Computed values

Crystal & System & Functional & Quadrupole coupling eQVzz/h of ¹¹B [MHz] & Net spin on the atom (in its Voronoi cell) [electrons] \\
\hline
hexagonal boron nitride & aluminum–aluminum complex (Al$_{\mathrm{B}}$–Al$_{\mathrm{B}}$), at the measured lattice, charge +1, spin 1/2, about C2 symmetry, nucleus: B with 3 N at 1.42 to 1.47 Å, 2.88 Å from the atom with the most spin, mean of 2 alike & r²SCAN on HSE06 geometries & 3.80 & 0.001 \\